Crystal, Space group, Case, Theory, Result
BiIrO4, P21/c, -, r2SCANh, calculated Eg 0.3 eV
rubidium hydrosulfide, I4/m, -, HSE06, calculated smallest direct gap 4.61 eV; calculated band gap with SOC 4.61 eV
OsMgO4, Cmmm, -, r²SCAN, calculated Eg 0.5 eV
Bi2Ti4O11, C2/c, Sb on Ti's site, "the study of a defect (r2SCAN, against HSE06's band edges)", "E_form (mid-gap Fermi level, growth conditions favoring the defect) -0.65 eV"